Computed values

Within r2SCAN+rVV10, rhombohedral TlGaF₆ (R3̄) is found to have a ρ of 6.29 g cm⁻³, a decomposition energy (negative if stable) of 26 meV per atom and an energy of cohesion of 3.82 eV atom⁻¹. Within r2SCAN+rVV10, ZrNb21S36F7 (Cm) (no spin) is found to have a heat of formation of -1.6 eV atom⁻¹. trigonal SrBe₂As₂ (P3̄m1) was studied in HSE, where its theoretical band-gap energy equals 1.1 eV. Within r²SCAN, the (010) face of monoclinic CsTi₃O₆ (Cm) is found to have an E_surf of 0.8 J m-2. Within r²SCAN, a neutral oxygen monovacancy in BZT (Ba₃ZnTa₂O₉) (O-rich growth conditions) is found to have a formation enthalpy of 6.1 eV. theta-Al₂O₃ was studied in HSE, where its theoretical band-gap energy equals 6.6 eV. Experiment gives it a band gap of 7.4 eV (θ). Within PET-OMat corrected by r2SCAN, by classical dynamics, Tm3Bi13O24 (R3) (element: O, temperature: 1200, vacancies: 2) is found to have a log10 of the O tracer diffusion coefficient (or its upper bound) at 1200 K with 2% O vacancies, from MD with a DFT-corrected potential of -5.30 cm²/s, a log O-ion conductivity (or upper bound) at 1200 K with 2% O vacancies of 0.18 log₁₀ of S/cm and an Arrhenius activation energy of oxygen diffusivity with 2% of oxygen sites unoccupied from MD simulations using a DFT-corrected machine-learning potential of 0.58 eV. trigonal Ba₃Th₂₀P₂₄ (P3̄m1) was studied in r²SCAN, where its heat of formation equals -1.6 eV atom⁻¹.